Calculated properties

isolated neutral Fe–Zr diatomic system, state: lowest found, energy reference: free atoms; scalar-relativistic Hartree-Fock (remark: not checked against measurements); potential energy of interaction with the atoms 0.25 Å apart 10599.8 eV; potential energy of interaction with the atoms 0.3 Å apart 6967.3 eV; potential energy of interaction with the atoms 0.35 Å apart 4629.3 eV; potential energy of interaction with the atoms 0.4 Å apart 3220.5 eV; potential energy of interaction with the atoms 0.45 Å apart 2313.7 eV; potential energy of interaction with the atoms 0.5 Å apart 1688.6 eV
isolated neutral I–Re diatomic system, state: lowest found, energy reference: free atoms; scalar-relativistic PBE0 (remark: not checked against measurements; lacks spin-orbit coupling, which matters here); potential energy of interaction with the atoms 2 Å apart 1.788 eV; potential energy of interaction with the atoms 2.2 Å apart -1.116 eV; potential energy of interaction with the atoms 2.4 Å apart -2.059 eV
isolated neutral Cl–Sc diatomic system, state: lowest found, energy reference: free atoms; scalar-relativistic Hartree-Fock (remark: not checked against measurements); potential energy of interaction with the atoms 1 Å apart 83.53 eV; potential energy of interaction with the atoms 1.1 Å apart 57.33 eV; potential energy of interaction with the atoms 1.2 Å apart 39.57 eV; potential energy of interaction with the atoms 1.3 Å apart 26.42 eV; potential energy of interaction with the atoms 1.4 Å apart 17.19 eV; potential energy of interaction with the atoms 1.5 Å apart 10.60 eV
isolated neutral Ne–Kr diatomic system, state: lowest found, energy reference: free atoms; scalar-relativistic MP2 (remark: the same calculation in r2SCAN missed its lab check on noble gases' repulsion below 80 eV); potential energy of interaction with the atoms 0.45 Å apart 1010.0 eV; potential energy of interaction with the atoms 0.5 Å apart 756.3 eV; potential energy of interaction with the atoms 0.6 Å apart 446.0 eV; potential energy of interaction with the atoms 0.7 Å apart 264.7 eV; potential energy of interaction with the atoms 0.8 Å apart 158.9 eV; potential energy of interaction with the atoms 0.9 Å apart 99.01 eV
isolated neutral F–Mn diatomic system, state: lowest found, energy reference: free atoms; scalar-relativistic LDA (remark: not checked against measurements); potential energy of interaction with the atoms 1.5 Å apart -4.538 eV
an isolated pair of neutral Y and Zr atoms, lowest electronic state found, relative to the separate atoms; scalar-relativistic LDA (remark: not checked against measurements); potential energy of interaction with the atoms 2.2 Å apart -3.007 eV; potential energy of interaction with the atoms 2.4 Å apart -3.211 eV
isolated neutral Ne–Cr diatomic system, state: lowest found, energy reference: free atoms; scalar-relativistic LDA (remark: not checked against measurements); potential energy of interaction with the atoms 1.5 Å apart 4.404 eV; potential energy of interaction with the atoms 1.6 Å apart 2.952 eV; potential energy of interaction with the atoms 1.8 Å apart 1.311 eV; potential energy of interaction with the atoms 2 Å apart 0.567 eV; potential energy of interaction with the atoms 2.2 Å apart 0.248 eV; potential energy of interaction with the atoms 2.4 Å apart 0.101 eV
isolated neutral Rh–Hf diatomic system, state: lowest found, energy reference: free atoms; scalar-relativistic LDA (remark: not checked against measurements; lacks spin-orbit coupling, which matters here); potential energy of interaction with the atoms 1.8 Å apart -5.576 eV; potential energy of interaction with the atoms 2 Å apart -7.385 eV
an isolated pair of neutral H and S atoms, lowest electronic state found, relative to the separate atoms; scalar-relativistic CCSD(T) (remark: not checked against measurements); potential energy of interaction with the atoms 0.25 Å apart 269.2 eV; potential energy of interaction with the atoms 0.3 Å apart 191.1 eV; potential energy of interaction with the atoms 0.35 Å apart 141.1 eV; potential energy of interaction with the atoms 0.4 Å apart 106.1 eV; potential energy of interaction with the atoms 0.45 Å apart 80.21 eV; potential energy of interaction with the atoms 0.5 Å apart 60.45 eV
an isolated pair of neutral Mg and La atoms, lowest electronic state found, relative to the separate atoms; scalar-relativistic r2SCAN (remark: not checked against measurements); potential energy of interaction with the atoms 0.25 Å apart 7184.5 eV; potential energy of interaction with the atoms 0.3 Å apart 4776.6 eV; potential energy of interaction with the atoms 0.35 Å apart 3280.5 eV; potential energy of interaction with the atoms 0.4 Å apart 2299.4 eV; potential energy of interaction with the atoms 0.45 Å apart 1658.2 eV; potential energy of interaction with the atoms 0.5 Å apart 1232.0 eV
an isolated pair of neutral P and Ag atoms, lowest electronic state found, relative to the separate atoms; scalar-relativistic MP2 (remark: not checked against measurements); potential energy of interaction with the atoms 0.25 Å apart 7623.0 eV; potential energy of interaction with the atoms 0.3 Å apart 5058.0 eV; potential energy of interaction with the atoms 0.35 Å apart 3519.6 eV; potential energy of interaction with the atoms 0.4 Å apart 2468.8 eV; potential energy of interaction with the atoms 0.45 Å apart 1767.2 eV; potential energy of interaction with the atoms 0.5 Å apart 1298.4 eV
isolated neutral Cu–Pt diatomic system, state: lowest found, energy reference: free atoms; scalar-relativistic PBE0 (remark: not checked against measurements); potential energy of interaction with the atoms 0.35 Å apart 7915.7 eV; potential energy of interaction with the atoms 0.4 Å apart 5371.0 eV; potential energy of interaction with the atoms 0.45 Å apart 3775.2 eV; potential energy of interaction with the atoms 0.5 Å apart 2715.9 eV; potential energy of interaction with the atoms 0.6 Å apart 1431.8 eV; potential energy of interaction with the atoms 0.7 Å apart 778.3 eV
isolated neutral Kr–Ru diatomic system, state: lowest found, energy reference: free atoms; scalar-relativistic CCSD(T) (remark: not checked against measurements); potential energy of interaction with the atoms 0.45 Å apart 3302.0 eV; potential energy of interaction with the atoms 0.5 Å apart 2350.7 eV; potential energy of interaction with the atoms 0.6 Å apart 1286.0 eV; potential energy of interaction with the atoms 0.7 Å apart 767.2 eV; potential energy of interaction with the atoms 0.8 Å apart 478.4 eV; potential energy of interaction with the atoms 0.9 Å apart 301.9 eV
an isolated pair of neutral Mn and Sr atoms, lowest electronic state found, relative to the separate atoms; scalar-relativistic MP2 (remark: not checked against measurements; far from CCSD(T), as second order isn't enough); potential energy of interaction with the atoms 1.3 Å apart 26.23 eV; potential energy of interaction with the atoms 1.4 Å apart 16.87 eV
an isolated pair of neutral Br and Ta atoms, lowest electronic state found, relative to the separate atoms; scalar-relativistic LDA (remark: not checked against measurements; lacks spin-orbit coupling, which matters here); potential energy of interaction with the atoms 1.8 Å apart 0.721 eV; potential energy of interaction with the atoms 2 Å apart -3.183 eV; potential energy of interaction with the atoms 2.2 Å apart -4.444 eV
isolated neutral Ti–Lu diatomic system, state: lowest found, energy reference: free atoms; scalar-relativistic ωB97M-V (remark: not checked against measurements); potential energy of interaction with the atoms 0.7 Å apart 611.3 eV; potential energy of interaction with the atoms 0.8 Å apart 356.1 eV; potential energy of interaction with the atoms 0.9 Å apart 211.6 eV; potential energy of interaction with the atoms 1 Å apart 129.5 eV; potential energy of interaction with the atoms 1.1 Å apart 81.26 eV; potential energy of interaction with the atoms 1.2 Å apart 51.95 eV